We ran PBEsol on a (10-10) slab of rhombohedral barium hafnium sulfide (BaHfS3) (R-3c) (8.1 Å thick film) and found that its theoretical E_gap is 1.87 eV.